{"formula": "GaAl3P4", "sg": "P-43m", "case": "Ga-site Ni (NiGa), chemically ordered alloy", "xc": "DD-RSH-CAM", "remark": "less sure for a partly filled d or f shell; this method missed its lab check", "(0/1−) CTL above the VBM [eV]": 0.36, "(0/1−) CTL below the CBM [eV]": 2.10}
{"formula": "reaction Ir(hfac)(CO)2* + H* → Ir(CO)2* + Hhfac* on Ir(100)", "case": "Hhfac: hexafluoroacetylacetone (enol), hfac: hexafluoroacetylacetonate", "xc": "rev-vdW-DF2", "remark": "this method puts whole depositions too far uphill", "reaction energy relative to isolated adsorbed species, without coadsorbate interactions [eV]": -0.58}
{"formula": "bare Ta(110)", "case": "surface Ta atom (bonded to H and 10 Ta; level with the adsorbate-free surface's top heavy atom; one of 2 alike) beside the adsorbed product of the step SiHMe3 → SiMe3* + H*, coverage 0.81 per nm²", "xc": "r2SCAN on r2SCAN+rVV10 geometries", "remark": "the product may have lower forms", "initial-state Bader charge of Ta (no core hole) [e]": 0.10, "Bader atomic charge q(Ta) in the core-hole final state, hole charge counted [e]": -0.60, "spread of initial-state Ta 4f7/2 binding-energy shifts over like sites (maximum minus minimum) [eV]": 0.11}
{"formula": "heavily cadmium-doped GaSb (F-43m, 1.1×10²¹ dopant atoms/cm³ on 6.25% of the gallium sites)", "case": "periodically repeated neutral impurity, at the pure host's r2SCAN+rVV10 lattice constants, SOC not included", "xc": "LAK on r2SCAN geometries", "remark": "not checked against measurements", "doping-induced valence band edge shift (aligned at the host cores) [eV]": 0.165, "band-unfolding weight of the VBM state [%]": 95, "fraction of the valence band edge state on cadmium [%]": 3.0, "change in CBM energy due to doping, with the host atom cores as reference [eV]": 0.117, "Bloch spectral weight of the CB edge [%]": 89, "atom-projected weight of Cd at the conduction band edge EC [%]": 0.7}